Simulation summary

Formula, Space group, System, Functional, Remark, Result
monoclinic hafnium oxide, P21/c, "C_O center, on the O site with 3 Hf neighbours at a mean 2.08 Å, net spin 0 μB at charge +4 and 1 μB at charge +3, in a metastable form at charge +4", HSE, it has rearranged away from the named sites; such values missed their lab check, full width at half maximum of the emission band at 0 K for electron capture at charge +4 0.55 eV
monoclinic zirconia, P21/c, "Ru_Zr center, net spin 0 μB at charge -2 and 1 μB at charge -3", HISS, a lower electronic state was found; one charge is never the lowest (negative U); one vibration describes it poorly; the host also self-traps holes; such values missed their lab check, photoluminescence linewidth at 0 K for recombination of a valence-band hole with the defect in charge state -3 0.44 eV
monoclinic HZO (HfZrO4), Pc, "Pt_Hf center, net spin 1 μB at charge -5 and 0 μB at charge -6", DD-r2SCAN, it has rearranged away from the named sites; one charge is never the lowest (negative U); an unsure charge correction; such values missed their lab check, full width at half maximum of the emission band at 0 K for electron capture at charge -5 0.48 eV
4H-silicon carbide, -, "Au_Si center, on the hexagonal site of Si, net spin 3 μB at charge 0 and 2 μB at charge -1", r²SCAN, such values missed their lab check, full width at half maximum of the emission band at 0 K for electron capture at charge 0 0.30 eV; photoluminescence linewidth at 0 K for recombination of a valence-band hole with the defect in charge state -1 0.30 eV
germanium (Ge), -, "Ni_Ge center, net spin 1 μB at charge -1 and 2 μB at charge -2", HISS, the spin is unsure; such values missed their lab check, full width at half maximum of the emission band at 0 K for electron capture at charge -1 0.08 eV; photoluminescence linewidth at 0 K for recombination of a valence-band hole with the defect in charge state -2 0.06 eV
β-silicon nitride, -, "N_Si center, net spin 1 μB at charge 0 and 0 μB at charge -1, in a metastable form at charge -1", HISS, such values missed their lab check, full width at half maximum of the emission band at 0 K for electron capture at charge 0 0.57 eV; photoluminescence linewidth at 0 K for recombination of a valence-band hole with the defect in charge state -1 0.56 eV
diamond cubic Si, Fd-3m, "Bi on Si's site next to a vacancy of Si, net spin 1 μB at charge 0 and 2 μB at charge -1", HSE, the spin is unsure; may be a broken-symmetry spin state; such values missed their lab check, full width at half maximum of the emission band at 0 K for electron capture at charge 0 0.09 eV; photoluminescence linewidth at 0 K for recombination of a valence-band hole with the defect in charge state -1 0.09 eV
gallium nitride (GaN), -, "Ir_Ga center, net spin 1 μB at charge +1 and 2 μB at charge 0", DD-r2SCAN, such values missed their lab check, full width at half maximum of the emission band at 0 K for electron capture at charge +1 0.36 eV; photoluminescence linewidth at 0 K for recombination of a valence-band hole with the defect in charge state 0 0.37 eV